crystal, symmetry, system, functional, remark, ionization energy [eV]
elpasolite-type K2NaGaF6, Fm-3m, (110) surface, r²SCAN, -, 8.09
(1 0 0)-oriented olivine-type Ca2SiSe4 surface, -, -, r2SCAN+rVV10, -, 5.74
(0 0 1)-oriented Sb2O(SO4)2 surface, No. 92, -, r²SCAN, -, 7.23
(1 0 1)-oriented marcasite LiO2 surface, No. 58, -, r²SCAN, -, 4.56
AgAuF4, I4/mcm, (100) surface, r²SCAN, -, 7.28
(1 0 1)-oriented Dy2Se2S surface, No. 62, -, r2SCAN+rVV10, 4f levels left out, 6.19
(01-12)-oriented AuCrS2 surface, No. 166, -, r²SCAN, -, 5.73
(0 0 1)-oriented triclinic BiNbO4 surface, -, -, r²SCAN, -, 7.06
(2 1 1)-oriented MgTa2O6 surface, No. 60, -, r²SCAN, -, 6.93
(0 0 1)-oriented InAsSe surface, No. 62, -, r2SCAN+rVV10, -, 5.88
(2 1 0)-oriented Ca2IrO5 surface, No. 62, -, r²SCAN, -, 5.48
(0 0 1)-oriented tetragonal WO3 surface, No. 129, -, r²SCAN, -, 7.91
MgSn(BO3)2, R-3, (10-14) surface, r²SCAN, -, 7.14
AlSbO3, R-3, (0001) surface, r2SCAN+rVV10, -, 5.39
ZnGa2GeN4, I-42m, (102) surface, r2SCAN+rVV10, -, 5.61
CdAlSbS, R3m, (11-20) surface, r2SCAN+rVV10, -, 5.28